Computed values

r2SCAN+rVV10 predicts that one HF molecule in OSG (SiCOH) with one methyl group per Si atom (modeled as Si₂₂C₂₂O₃₃H₆₆) (site of lowest insertion energy in one supercell, nearest atom of the unperturbed glass 1.72 Å from its center, tightest contact H–O 1.62 Å, thermal motion neglected) (remark: the glass is a bond-switching model) has a total Bader charge of the molecule of -0.06 e, a guest molecule bond length of 0.960 Å, a max. glass-atom displacement of 0.93 Å and an energy cost of deforming the glass of 0.10 eV.